Computed values

At the r²SCAN level, SrCu4Zn4 [I4/m] shows a permittivity at 633 nm (ε1) of -13 and a permittivity at 633 nm (ε2) of 9.8.